Simulation summary

## Na2H16SO12 [P-1], +0.75% biaxial strain in the (001) plane
HSE06+D3 results
computed band gap: 7.14 eV

## KGeO [I4/mmm], on the lattice of RbGeO
HSE06 results
computed band gap: 0.00 eV

## CdLiLaAs2 [#156], +1.5% biaxial strain parallel to (0001), zero out-of-plane strain
DSH results
computed band gap: 1.27 eV

## Ba3PSb [#59]
DD-r2SCANH results
computed band gap: 1.28 eV

## HfPb2O4 [#139], pressurized to 15 GPa
PBEsol results
computed band gap: 1.72 eV

## Hg2Cd2MgTe5 [#44]
GW (G0W0 from r2SCAN) results
computed band gap: 1.05 eV

## C18H12N4 [#2]
SCC-DFTB+LJ (tight binding) results
computed band gap: 2.04 eV

## IrGe [#186]
r2SCAN results
computed band gap: 0.00 eV
experiment: IrGe (phase not stated): band gap = 0 eV (a metal, no gap)